Computed values

| compound | system | theory | remark | transition level above valence band of monoclinic HfO2 (+3/+1) [eV] |
|---|---|---|---|---|
| oxygen-vacancy–hydrogen complex near the interface of m-HfO₂(001) grown on a-SiO₂ | 5.9 Å into the monoclinic HfO2 from interface 1 | TASK | one site in one model; the passivant doesn't stay bonded at the defect; its depth differs with its charge; the same calculation in HSE06 missed its lab check | 1.70 |